First-principles data

[r²SCAN+rVV10] lone manganese atom on a free-standing one-layer 1T-HfSe₂ membrane with one missing Se atom in the top face, at the site where it settles coming from above (remark: the spin state depends on the k-mesh): Hirshfeld moment of Mn = 4.43 μB, net spin moment = 3 μB
[rev-vdW-DF2//r²SCAN+rVV10] non-crystalline SiO₂ with 4.1 surface OH groups per square nanometer, reaction OH* + MeSH → SMe* + H2O (MeSH = methanethiol), A = 1.45 nm² per cell (remark: r2SCAN+rVV10 missed its lab check on barriers; one patch of a glass that a learned potential made; the reference surface relaxed to a lower form; the slab has a lower form): transition-state energy (relative to the separated reactants) = 1.04 eV
[optB88-vdW//rev-vdW-DF2] H2 adsorbed on Ru(0001) precovered with 1.3 dmbd per nm², 1.59 nm² cell, dmbd: 2,3-dimethylbutadiene (remark: the same calculation in rev-vdW-DF2 missed its lab check on clean surfaces): adsorption energy (negative if bound) = -0.40 eV
[RPBE//rev-vdW-DF2] Si-terminated NiSi₂(111) with an adlayer of CH₃, in-plane cell area 1.15 nm² (remark: not checked against measurements; may be far too high, as forms that rebuild the surface were set aside): mean adsorption energy per adsorbate (negative if bound) (10.4 per nm²) = -1.35 eV
[LC-ωPBE-D3(BJ)/SMD//B3LYP-D4 with no outer waters] the aqueous conversion of [Zn(C6H6O7)(H2O)3] (octahedral, singlet, ligand bound by 1 alcohol OH and 2 carboxyl O, protonated at carboxyl O and coordinated alcohol O) to [Zn(C6H6O7)(H2O)4] (octahedral, singlet, ligand bound by 1 alcohol OH and 1 carboxyl O, protonated at carboxyl O and coordinated alcohol O), balanced by liquid water; ligand, in any protonation state: citrate (remark: not checked against measurements): standard Gibbs energy change at 25 °C = 12.9 kJ/mol
[LDA on rescaled PBEsol geometries] titanium(III) nitride (TiN) [Fm-3m], (3 -1 1) free surface, unreconstructed, vicinal to (100), second most stable step-edge termination (PBEsol, mid-range chemical potentials), lowest-coordinated atom 3-fold Ti, deficit of 0.5 N atoms per period relative to bulk plus terraces (remark: not checked against measurements): surface energy (chemical potentials midway between the pure elements' limits) = 3.26 J/m2
[r²SCAN+rVV10] Hf_Al at the 180° domain wall parallel to (21-30) in hexagonal wurtzite AlN, IDB* with kinks every 2½ cells, wall stepping by motion of these kinks, -2% biaxial strain perpendicular to the polar axis, charge state +1, one defect per 81 Å² of wall area: shortest bond of Hf (at its best place at the wall) = 1.98 Å, Bader charge of Hf (at its best place at the wall) = 2.33 e, shortest bond of Hf (in its preferred domain) = 2.00 Å, Bader charge of Hf (in its preferred domain) = 2.32 e
[a collision-limit estimate on CCSD(T)//PBE0-D3(BJ) with Lindemann falloff] gas-phase reaction Al(CH2CHCH2)I2 → AlI2 + CH2CHCH2 (remark: not checked against measurements; the program warned about an electronic state): log10 of an upper bound on the rate constant in s⁻¹ (300 °C, in 100 Pa of N2) = -5.6
[DD-PBE0 on HSE06 geometries] sinoite (disilicon dinitride oxide), N vacancy, charge +2, spin 1/2, about C1 symmetry, nucleus: O with 2 Si at 1.59 to 1.67 Å, 3.64 Å from the atom with the most spin (remark: this charge is never the stable one): isotropic ¹⁷O hyperfine coupling a = -43.2 MHz, axial ¹⁷O hyperfine coupling b (A∥ = a + 2b) = -4.84 MHz, quadrupole coupling eQVzz/h of ¹⁷O = -5.64 MHz, net spin on the atom (in its Voronoi cell) = 0.037 electrons
[LAK + Landauer transport] Ti in the core of the Σ5 (001) CSL twist boundary in bcc Mo, substitutional (Mo replaced), solute loading 1.01 atoms per nm² (remark: the same calculation in r2SCAN missed its lab check on pure metals' clean boundaries; the solute hardly binds there; the solute's site lies off the boundary plane; may not be converged): specific resistance added to the clean boundary's = 0.010 fΩ m², specific resistance = 1.20 fΩ m², mean electron reflection probability = 58.9 %, Landauer conductance per area = 0.4915 ×10¹⁵ S/m²
[r²SCAN ΔSCF on HSE06 geometries] SiO₂ on 4H-SiC(0001) and (000-1), O atom (bonded to 1 H at 0.96 Å and 1 Si at 1.60 Å with an angle of 119°; 4.8 Å from the defect's centre; 3.5 Å into the amorphous SiO2 from the interface at the Si face (0001) of 4H-SiC) at an O vacancy (charge 0; 3.8 Å into the amorphous SiO2 from the interface at the C face (000-1) of 4H-SiC) in a stack (remark: atoms' shifts narrowly missed their lab check; one small model of the interface): core-level O 1s binding-energy shift (relative to the same atom without the defect) = 0.13 eV
[ωB97M-V//ωB97X-D3(BJ)] dissociative (e,2e) ionization of gas-phase TaF(NH₂) to NH₂⁺ and neutral TaF (remark: not checked against measurements; a ground state's spin is unsure): thermochemical threshold energy at 0 K = 15.60 eV